1. AlFe₇B₆ in Amm2: r²SCAN density 6.54 g/cm³, energy above competing phases 16 meV/atom, cohesive energy 5.51 eV/atom, states at Fermi level 0.41 per eV per atom